Calculated properties

tetragonal ordered In0.5Al0.5Sb (P-4m2), Mg_{In} defect, Δμ at the growth limit of lowest defect ΔH_f by r2SCAN+rVV10 with HSE06 band edges → formation energy at the VBM for charge state 0 0.73 eV, formation energy at the VBM for charge state -1 0.76 eV
anatase (titanium dioxide), Y_{Ti}–F_{O} pair by HSE → association energy (> 0 is attractive) for Fermi energy at mid-gap 0.50 eV, association energy (> 0 is attractive) for Fermi energy at the conduction band edge 0.50 eV, association energy (> 0 is attractive) for neutral defects 3.21 eV
ZnZrNb2O8 (P2), Li on Zn's site by DD-RSH-CAM → acceptor ionization energy (0/−) 1.59 eV, (0/−) defect level below the bottom of the conduction band 4.23 eV
chalcopyrite zinc tin antimonide, O_{Sb} defect by r2SCAN+rVV10 with HSE06 band edges → acceptor ionization energy (0/−) 0.02 eV, (0/−) defect level below the bottom of the conduction band 0.56 eV
CdGeN2 (Pna21), Sb on Ge's site by r2SCAN with HSE06 band edges → (+/0) defect level above the top of the valence band 2.25 eV, donor ionization energy (+/0) 0.02 eV
tetragonal Nb3P (P4_2/n), (110) face, Nb termination above Nb and Nb by r²SCAN → mean tensile surface stress (τ_11 + τ_22)/2 1.3 N/m
hexagonal CuEr3S7Si (P6_3), (10-10) face, S termination above S and Er, from the bulk band edges by r²SCAN (remark: 4f levels left out) → conduction band minimum below the vacuum level 3.7 eV
Mg3TeSe2 (Cc) by r2SCAN+rVV10 → E_f -1.3 eV per atom
triclinic ITaTe4 (P-1), V_{I} defect by r2SCAN+rVV10 with HSE06 band edges → (+/0) defect level above the top of the valence band 0.66 eV, donor ionization energy (+/0) 0.02 eV
rhombohedral Mn3O7Zn (R-3), (01-15) face, O termination above O, Zn, O (out of MnO2), MnO (out of MnO2), Mn, O and MnO by r2SCAN+U → local magnetic moment of the topmost Mn atoms 2.52 Bohr magnetons
tetragonal Ga2MgN4Si (I-42m), Al_{Mg} defect, Δμ at the growth limit of lowest defect ΔH_f by r2SCAN with HSE06 band edges → E_form (E_F at midgap) -0.54 eV
4H-aluminum nitride, Ti_{Al} defect, 2a (0, 0, 0), allowed μ_i giving the lowest defect ΔH_f by r2SCAN with HSE06 band edges → formation energy at the VBM for charge state +1 -1.69 eV, formation energy at the VBM for charge state 0 2.32 eV, formation energy at the VBM for charge state -1 7.31 eV, formation energy at the VBM for charge state -2 12.97 eV
rhombohedral Bi2Se3 (R-3m), F on Se's site, site 6c at 0 0 0.21 by r2SCAN+rVV10 with HSE06 band edges (remark: further charges may be stable) → (+/0) defect level above the top of the valence band 0.82 eV, donor ionization energy (+/0) 0.00 eV
half-Heusler PdSbSc (F-43m), Te_{Sb} defect, Δμ at the growth limit of lowest defect ΔH_f by r2SCAN with HSE06 band edges (remark: further charges may be stable) → formation energy at the VBM for charge state +1 0.37 eV, formation energy at the VBM for charge state 0 0.81 eV
tetragonal Al8Fe4La (I4/mmm), (101) face, Al termination above Al and Fe2Al2 by r²SCAN → work function φ 4.3 eV
wurtz-stannite copper zinc silicon sulfide, Zn_{Cu} defect by r2SCAN with HSE06 band edges → number of unpaired electrons in the +1 charge state 0.00, number of unpaired electrons in the 0 charge state 1, number of unpaired electrons in the -1 charge state 0.00